## CoSi (P2_13, cubic), random distribution of interstitial oxygen, 12.0 per 100 host sites, ferromagnetic initial configuration, static lattice, directionally averaged
PBEsol + Kubo-Greenwood results
remark: not checked against measurements; unreliable and perhaps mostly an artifact, as the method gives even the perfect crystal a sizable resistivity; the host has few or slow carriers, so it may be off severalfold; functionals differ widely on it; a cell changed shape, which a film might not allow; not fully relaxed
residual resistivity of one spin channel alone (spin parallel to the starting moments): 660 μΩ cm
residual resistivity of one spin channel alone (spin antiparallel to the starting moments): 730 μΩ cm